Simulation summary

| Compound | Case | Method | Remark | ¹⁷O quadrupole coupling C_Q (eQV_zz/h) [MHz] |
|---|---|---|---|---|
| glassy InGaZnO₄ | O atom (bonded to 1 In, 1 Ga and 1 Zn; 2.42 Å from the defect) at an O vacancy (charge 0; the missing O was bonded to 2 Ga and 1 Zn; nearest metals Ga at 1.3 Å, Zn at 1.9 Å, Ga at 2.5 Å, Ga at 3.1 Å and Zn at 3.4 Å) | HSE06 on r²SCAN geometries | such values missed their lab check; a learned potential made the glass | 5.01 |